{"formula": "low-density amorphous InGaZnO4 (4.75 g/cm³)", "case": "O atom (bonded to 2 In, 1 Ga and 1 Zn; 3.04 Å from the defect) at interstitial H (charge +1; as a hydroxyl; nearest metals Zn at 2.3 Å, Zn at 2.4 Å, In at 2.6 Å, Zn at 2.7 Å and Ga at 2.9 Å)", "xc": "HSE06 on r²SCAN geometries", "remark": "such values missed their lab check; a learned potential made the glass", "C_Q(¹⁷O) [MHz]": 4.14}